Calculated properties

## CdS [P6_3mc]
revTPSS results
theoretical E_gap: 1.3 eV
measured: CdS (phase not stated): band gap 2.4 eV (direct, bulk)